{"formula": "Zr36F", "sg": "P-3m1", "case": "no spin", "xc": "r2SCAN", "density ρ [g/cm3]": 6.44, "cohesive energy Ec [eV/atom]": 5.66, "density of states at the Fermi energy [per eV per atom]": 0.771}
{"formula": "(112̄0) In₂Ni₂Sc surface", "sg": "P3̄m1, no. 164", "case": "without spin polarization", "xc": "r2SCAN", "work function [eV]": 4.07}
{"formula": "Bi3SbSe6", "sg": "P21/m", "case": "(10-3) surface", "xc": "r2SCAN+D4", "surface energy per unit area [J m-2]": 0.26}
{"formula": "ZnY₂BaO₅", "sg": "Pnma, no. 62", "xc": "HSE06", "calculated minimum direct energy gap [eV]": 4.72}
{"formula": "Ge3TeS2", "sg": "P3m1", "case": "(11-20) surface", "xc": "r2SCAN+rVV10", "remark": "a learned potential puts a cut that couldn't be used 0.12 J/m² lower", "semi-local DFT electron affinity (EA) [eV]": 4.08, "ionization energy (IE) calculated with a semilocal XC functional [eV]": 4.66}
{"formula": "GaHf₃N", "sg": "Cmcm, no. 63", "xc": "r2SCAN", "volume [Å3/atom]": 16.3}
{"formula": "CrAl₂₄Ga₇N₃₂", "sg": "Cm, no. 8", "xc": "HSE06", "calculated energy band gap [eV]": 2.54}
{"formula": "SnTi₃O", "sg": "Cmcm, no. 63", "xc": "r2SCAN", "shear modulus G [GPa]": 48, "Young modulus [GPa]": 130}
{"formula": "TaSc₃O₇", "sg": "Amm2, no. 38", "xc": "r2SCAN", "magnetic moment per atom [μB/atom]": 0.00}
{"formula": "(110) TaGe surface", "sg": "Pnma, no. 62", "xc": "r2SCAN", "work function [eV]": 4.54}
{"formula": "PdSbTe", "sg": "P2₁3, no. 198", "xc": "r2SCAN", "magnetic moment per atom [μB/atom]": 0.00}
{"formula": "Pb4Zr3TiO12", "sg": "I4mm", "case": "(001) surface", "xc": "r2SCAN", "surface energy per unit area [J m-2]": 0.70}
{"formula": "AlInS₃", "sg": "P6₁, no. 169", "xc": "r2SCAN", "magnetic moment per atom [μB/atom]": 0.00}
{"formula": "rock-salt PbTe", "sg": "Fm-3m", "xc": "HSEsol", "formation enthalpy [eV/atom]": -0.45, "lab value": "formation enthalpy -69.5 kJ/mol"}
{"formula": "As₄Se₄", "sg": "P2₁/c, no. 14", "xc": "an optimally tuned hybrid with spin-orbit coupling", "calculated energy band gap [eV]": 2.13, "lab value": "As4Se4 (amorphous): optical gap 1.55 eV (298 K, glass; edge at 15% transmission, 0.178 cm thick (absorption about 8 cm-1), optical transmission)"}
{"formula": "NiNbAs", "sg": "Pnma, no. 62", "xc": "r2SCAN", "formation enthalpy [eV/atom]": -0.59}
{"formula": "Ti12Sn3O30(NO2)", "sg": "C2", "case": "(11-1) surface", "xc": "r2SCAN", "remark": "may be polar", "surface energy per unit area [J m-2]": 1.10}
{"formula": "RuZnO₄", "sg": "P2/c, no. 13", "xc": "r2SCAN", "K0 [GPa]": 162}
{"formula": "K3La(PO4)2", "sg": "P21/m", "case": "(100) surface", "xc": "r2SCAN+rVV10", "remark": "about 1.4 eV more on a face of like energy", "semi-local DFT electron affinity (EA) [eV]": -0.80, "ionization energy (IE) calculated with a semilocal XC functional [eV]": 4.57}
{"formula": "(111̄) KHTeOF₄ surface", "sg": "P2₁, no. 4", "xc": "r2SCAN+rVV10", "surface energy per unit area [J m-2]": 0.24}
{"formula": "Al₃Ni₄Mn", "sg": "R3̄m, no. 166", "xc": "r2SCAN", "remark": "the magnetic order is undecided", "magnetic moment per atom [μB/atom]": 0.00}
{"formula": "Y₂Te₄O₁₁", "sg": "C2/c, no. 15", "xc": "HSE06", "formation enthalpy [eV/atom]": -1.85}
{"formula": "CaRuSn2", "sg": "Cmcm", "xc": "r2SCAN", "K0 [GPa]": 77}
{"formula": "Nb₂SrO₄", "sg": "Pbcm, no. 57", "xc": "r2SCAN", "calculated energy band gap [eV]": 1.41}